We ran r2SCAN+rVV10 on MgZn2P2 (P42/nmc) (temperature: 300) and found that its lattice thermal conductivity in its best direction at 300 K by the Boltzmann equation in r2SCAN is 2.11 W/(m K), its mean lattice thermal conductivity with one isotope of each element at 300 K by the Boltzmann equation in r2SCAN is 2.13 W/(m K), its share of the heat-carrying phonons' scattering that is by four-phonon collisions at 300 K by the Boltzmann equation in r2SCAN is 9.0 %, its free path beyond which half of the heat is carried at 300 K by the Boltzmann equation in r2SCAN is 44.1 nm, its lattice thermal conductivity along a at 300 K by the Boltzmann equation in r2SCAN is 2.11 W/(m K) and its lattice thermal conductivity along b at 300 K by the Boltzmann equation in r2SCAN is 2.11 W/(m K). We ran r2SCAN+D4 on a (1-10)-oriented As2OS2 surface (P-1, No. 2) and found that its surface energy is 0.26 J/m². When Al2TbGe2 (P-3m1, No. 164) is calculated with r2SCAN+rVV10, the bulk modulus is 81 GPa. When orthorhombic Ba2SiO4 (Pnma) is calculated with the Bethe-Salpeter equation for an X-ray absorption spectrum (on r2SCAN's bands) (remark: at one of O's 3 sites), the cross-section at the first peak of the O K edge by the Bethe-Salpeter equation is 2.31 Mb.